Computed values

Calculations on ReSe₂Te₄W₂ (space group P3m1, #156) with MS-PBEl (remark: doubtful: it includes the strain energy of another functional's geometry) yield an E_f of -0.04 eV/atom.
Calculations on CuNiSn₈ (space group C222, #21) with PET-OMat-S (machine-learned potential) yield a lowest q = 0 optical phonon frequency ν_opt (minus sign if imaginary) of 43.18 cm^-1.
With LDA (VWN), we obtain for NiW (space group Pm3̄m, #221) (keeping the NiMn lattice) a density of states N(E) averaged over approximately E_F ± 0.2 eV of 1.213 states/eV per atom, a ⟨v_F⟩ of 3.807 10⁵ m/s and a highest spin moment of any atom of 0.000 μB.
With r2SCANh, we obtain for Rb2PuO2Cl4 (space group C2/m) (+1.6% biaxial strain in the (001) plane) a calculated VBM–CBM gap of 2.54 eV.
With r2SCAN, we obtain for cubic calcium metasilicate perovskite (-4.5% [001] uniaxial strain) a m_e* of 0.40 m_0.
Calculations on RuFeCoGa (space group P4/nmm) with PBEsol+DMFT yield a maximum long-time d-shell magnetic moment in the paramagnetic phase of 2.544 μB and a maximum short-time (τ = 0) d-shell moment of 2.774 μB.
With PBEsol, we obtain for CoFe₄Ni₁₅ (space group P4/mmm, #123) (at 3 gigapascals) a volume per atom of 10.4 A^3/atom.
With PET-OMAD-S+D3(BJ) (machine-learned potential), we obtain for AgCuIn2Se2Te2 (space group C2) an E_f of -0.19 eV/atom.
Calculations on OF₂ (oxygen difluoride) (space group Pnma, #62) with r2SCAN+D3(BJ) (remark: doubtful) yield a volume per atom of 13.1 A^3/atom.
With r2SCAN, we obtain for V2Co4PtGeSi4 (space group I4mm) (at 2.5 GPa) a magnetic moment of 0.26 Bohr magnetons per atom.
Calculations on HfMo₂Se₂Te₄ (space group P3m1, #156) (keeping the TiMo₂Se₂Te₄ lattice) with rVV10 yield a density of states N(E) averaged over approximately E_F ± 0.2 eV of 0.234 states/eV per atom.
With GLLB-SC, we obtain for Cd4S3Se (space group Pm) (+4.5% shear strain between [100] and [001]) a calculated VBM–CBM gap of 1.98 eV.
Calculations on Ag5Al4 (space group Immm) (-2.4% biaxial strain in the (010) plane) with PET-OMAD-S (machine-learned potential) yield a volume per atom of 15.9 A^3/atom.
With r2SCAN+rVV10, we obtain for O₂SnZn (space group P4mm, #99) a volume per atom of 16.5 A^3/atom.
With r2SCAN, we obtain for Au5Si (space group C2/m) (remark: doubtful) an average distance from each atom to its closest neighbor of 2.529 angstrom and a b-axis lattice constant of 4.176 angstrom.
With PBEsol+DMFT, we obtain for CoNb₄NiW₂ (space group R3̄m, #166) (+2% (0001) biaxial strain) (remark: doubtful: differences from other cells or methods may come from unequal k-meshes, smearings or other settings) a maximum long-time d-shell magnetic moment in the paramagnetic phase of 0.742 μB and a ratio of the quasiparticle effective mass to the band mass of 1.600.
Calculations on H₆N₄NiO₄ (space group C2/m, #12) (at 6 gigapascals) with r2SCAN+rVV10 yield a volume per atom of 7.3 A^3/atom.
With HSE06+D3(BJ), we obtain for Al₂CF₂ (space group R3̄m, #166) a calculated VBM–CBM gap of 2.13 eV.
Calculations on ordered Cs₀.₅K₀.₅NbO₃ (space group Amm2, #38) with PBEsol yield a calculated lowest direct band-gap energy E_dir of 2.768 eV.
Calculations on Co₂Ru₃ (space group I4/mmm, #139) (-2.4% [001] uniaxial strain) with HSEsol yield a density of states N(E) averaged over approximately E_F ± 0.2 eV of 0.587 states/eV per atom, a spin polarization near E_F of -10.15 % and a highest spin moment of any atom of 2.165 μB.
With r2SCAN, we obtain for CdFe₆Ga (space group P4/mmm, #123) a volume per atom of 12.9 A^3/atom.
Calculations on hexagonal ditantalum nitride (space group P3̄1m, #162) (+0.75% (0001) biaxial strain) with r2SCAN yield a volume per atom of 13.4 A^3/atom.
With MACE-MPA-0 (machine-learned potential), we obtain for AsCaO₆Sb (space group P3̄1m, #162) an E_f of -1.98 eV/atom.
With HSE06, we obtain for BBaS₄Y (space group C2/m, #12) a calculated VBM–CBM gap of 2.55 eV.
As measured, unstrained CsPbBr3 (orthorhombic, Pnma) has a density of 4.87 g/cm³ (300 K). With HSE06, we obtain for β-cesium lead bromide (+2.4% (001) biaxial strain) an a of 8.471 angstrom, a cell parameter along the c axis of 5.969 angstrom, a ρ_calc of 4.496 g/cm3, an average distance from each atom to its closest neighbor of 3.181 angstrom, a minimum first-shell distance around Br of 2.984 angstrom and a distance from bromine to the furthest atom in its first coordination sphere of 3.052 angstrom.
Calculations on ZnO2 (space group Pa-3) (-3% uniaxial strain along [111]) with HSE06 yield a volume per atom of 9.7 A^3/atom.
Calculations on ordered Ga₀.₅Al₀.₅N (space group C2/m, #12) with r2SCAN yield a m_e* of 0.33 m_0.
Calculations on LiAgIn2Se4 (space group I-4) with MACE-MPA-0 (machine-learned potential) yield a lowest q = 0 optical phonon frequency ν_opt (minus sign if imaginary) of 40.15 cm^-1.
Calculations on Sr2RhCdN (space group P4/mmm) (+2% uniaxial strain along [001], other dimensions held) with MN15-L yield a calculated VBM–CBM gap of 0.00 eV.
Calculations on Cl₂H₅N (space group Imm2, #44) with PBEsol+D3 yield an E_f of -0.90 eV/atom.
With rMS-RPBEl, we obtain for AgNb₂Pd₃ (space group P4mm, #99) a density of states N(E) averaged over approximately E_F ± 0.2 eV of 0.639 states/eV per atom.
Calculations on Mg6MnO8 (space group Fm-3m) (+1% uniaxial strain along [001], other dimensions held) with BEEF-vdW yield a highest spin moment of any atom of 2.821 μB, a strain-induced change in total energy of 0.623 meV per atom and a uniaxial stress (tension positive) of 2.359 GPa.